## Hf2TaNb2CN4 [Cm]
PBE results
remark: doubtful: the cell and its end members may not have kept one structure
mixing energy relative to Hf2Nb3CN4 and Hf2Ta3CN4 in the Cm structure: -11.13 meV/atom

## NbTa2Hf2CN4 [Cm, No. 8]
PBEsol results
remark: doubtful: the cell and its end members may not have kept one structure
mixing energy relative to Hf2Nb3CN4 and Hf2Ta3CN4 in the Cm structure: -7.081 meV/atom